DFT results

orthorhombic AlZn7Sr2 (space group C222, #21), substitutional Ba on the Sr site, 1/6 substitution / HSE06 / substitution energy E_sub 0.14 eV
alpha-cristobalite GeO2, substitutional P on the Ge site, 1/8 substitution / SCAN+rVV10 (remark: doubtful: it includes the strain energy of another functional's geometry) / substitution energy E_sub -0.21 eV
α-B, substitutional Se impurity (7-fold site), 1/48 substitution / PBEsol / substitution energy E_sub 4.96 eV
rhombohedral MgBa2B2O6 (space group R-3m, #166), substitutional Se on the O site, 1/24 substitution / PBEsol+D3(BJ) / substitution energy E_sub 5.14 eV